DFT results

formula & space group & system & theory & strain component in the direction normal to (0001) [%] \\
\hline
AlB2-type chromium diboride & No. 191 & +2% (0001) biaxial strain & PBEsol & -3.288 \\
Cd2Zn4S5Te & No. 143 & -3% (0001) biaxial strain & r2SCAN & 2.104 \\
Sn2GeSeTe2 & No. 156 & -1% (0001) biaxial strain & r2SCAN & 1.372 \\
CdZn2BiSb & P-3m1 & -0.5% biaxial strain in the (0001) plane & r2SCAN & 0.382 \\